Computed values

Task: estimate the PBEsol on r²SCAN+rVV10 geometries result for an unsupported (100) nanosheet comprising 8 cationic layers of t-ZrO2 (P42/nmc) (+3% biaxially strained bare slab, indexed to a 3.6 × 3.6 × 5.2 Å cell) (remark: not checked against measurements).
Answer: energy of the equally strained crystal that it was cut from relative to the bulk monoclinic (P21/c) phase without strain 137.8 meV per cation

Task: estimate the PBEsol on r²SCAN+rVV10 geometries result for a free-standing (100) film of 6 cation layers cut from polar orthorhombic (Pca21) Hf0.5Zr0.5O2 (polar axis c, Hf and Zr in alternate planes, at +1.5% biaxial strain, bare) (remark: not checked against measurements).
Answer: energy of the equally strained crystal that it was cut from relative to the bulk monoclinic (P21/c) phase without strain 78.0 meV per cation

Q: What does PBEsol on r²SCAN+rVV10 geometries give for a freestanding (010)-oriented HfO2 thin film 6 cation layers thick, cut from the ferroelectric orthorhombic Pca2_1 phase (polarization axis c, +3% applied biaxial strain, adsorbate-free) (remark: not checked against measurements)?
A: The energy of the equally strained crystal that it was cut from relative to the bulk monoclinic (P21/c) phase without strain is 129.5 meV per cation.